{"compound": "Ce2FeSb4", "space_group": "P-4m2", "method": "r²SCAN", "magnetic moment per atom [Bohr magnetons per atom]": 0.00}
{"compound": "K2SrTa2O7", "space_group": "I4/mmm", "method": "r2SCAN+rVV10", "incompressibility [GPa]": 117}
{"compound": "MgHg3Se4", "space_group": "#215", "method": "r2SCAN+rVV10", "volume [Å^3/atom]": 28.2}
{"compound": "ThSn", "space_group": "#63", "system": "no spin", "method": "r²SCAN", "volume [Å^3/atom]": 30.4}
{"compound": "Na3Gd3Se2S4", "space_group": "P-3m1", "method": "GGA-PBE", "magnetic moment per atom [Bohr magnetons per atom]": 0.00}
{"compound": "CdFeS2", "space_group": "#122", "method": "HSE", "calculated energy band gap [eV]": 2.40}
{"compound": "Tm2AlSi2", "space_group": "#71", "method": "GGA-PBE", "formation energy per atom [eV/atom]": -0.71}
{"compound": "Lu2NiSb4", "space_group": "#115", "method": "r²SCAN", "formation energy per atom [eV/atom]": -0.72}
{"compound": "KNiO2", "space_group": "P4/nmm", "method": "r2SCAN+U", "volume [Å^3/atom]": 14.3}
{"compound": "Mn2NBr", "space_group": "R-3m", "method": "r²SCAN", "volume [Å^3/atom]": 15.0}
{"compound": "Cu3FeSnS5", "space_group": "C222", "method": "r²SCAN", "ρ [g/cm^3]": 4.55, "ΔE vs. competing phases [meV per atom]": 17, "E_coh [eV/atom]": 3.90}
{"compound": "Li2CuBN2", "space_group": "P-3m1", "method": "r²SCAN", "magnetic moment per atom [Bohr magnetons per atom]": 0.00}